Computed values

bare Mo(110), surface Mo atom (bonded to H and 10 Mo, and to 2 C of the adsorbate; 0.1 Å above the adsorbate-free surface's top heavy atom) beside intact adsorbed (2,4-dimethylpentadienyl)(ethylcyclopentadienyl)ruthenium, coverage 0.89 per nm² / RPBE ΔSCF on r2SCAN+rVV10 geometries (remark: its lab check passed, but had no case like this; partly dissociated, with a bond stretched by over 18%) / Mo 3d5/2 core-level binding energy (CLBE, Fermi-level reference, aligned to one measured peak) 227.90 eV / XPS chemical shift of Mo 3d5/2 from the substrate component 0.00 eV